Calculated properties

Task: estimate the r²SCAN+rVV10 result for the etch step CH3F(g) → CH3 (on 3 Ni) + F (on 3 Ni) (CH3F breaking its C-F bond) on uncovered Ni(111) surface (surface unit cell of 0.83 nm²) (remark: not checked against measurements).
Answer: ΔE‡ relative to the adsorbed state 1.16 eV, energy of the TS referenced to the separated reactants 0.82 eV, E$_b$,rev 2.46 eV and maximum energy climb along the reaction path, from any state to a later one 1.16 eV

Q: What does PBEsol ΔSCF on r²SCAN+rVV10 geometries give for a C atom (bonded to 3 H and C; one of 2 alike) of intact adsorbed AlMe2(OiPr) on clean (101) face of TiO$_2$ in the anatase structure (areal coverage of 0.86 per square nanometer) (remark: its lab check passed, but had no case like this)?
A: The C 1s BE (vs. E$_{vac}$ of the adsorbate-free surface, one-point calibration to experiment) is 289.73 eV.